alpha-SrSiO3 [C2/c], S substituting for O (site 4 of 5), 1 in 18 by r²SCAN → energy of substitution 3.25 eV